DFT results

r²SCAN with semicore states run on amorphous InGaZnO_x (In/Ga/Zn molar ratio 1/2/1), Ga atom (bonded to 4 O at 1.82 to 1.88 Å), defect-free, melt-quenched sample 5 (remark: such values missed their lab check; a learned potential made the glass) finished: C_Q(⁷¹Ga) = 17.4 MHz